amorphous 1:2:1 indium-gallium-zinc oxide, Ga atom (with a share of the trapped electrons; neighbours O at 1.88, 1.92 and 1.98 Å; nearest metal Ga at 2.47 Å; 1.63 Å from the defect) at an O vacancy (charge 0; the missing O was bonded to 1 In and 2 Ga; nearest metals Ga at 1.6 Å, Ga at 1.6 Å, In at 2.9 Å, Ga at 3.1 Å and Zn at 3.1 Å)
functional: LAK on r2SCAN geometries
remark: such values missed their lab check; a learned potential made the glass
gallium-71 quadrupolar coupling C_Q: -28.6 MHz
quadrupolar asymmetry parameter η_Q: 0.82